Formula, Case, Theory, Shortest Sr–O(carboxyl) bond length [Å], Sr–O(ligand carboxyl) bond length (max.) [Å], Bond length from Sr to the ligand's alcohol OH [Å], r_min(Sr–O_water) [Å], Maximum Sr–O(water) bond length [Å]
aqueous species Sr(C₆H₅O₇)(H₂O)₅⁻, "dodecahedral, singlet, ligand bound by 1 alcohol OH and 2 carboxyl O, protonated at coordinated alcohol O; ligand, in any protonation state: citrate", B3LYP-D4/C-PCM with no outer waters, 2.537, 2.573, 2.549, 2.604, 2.680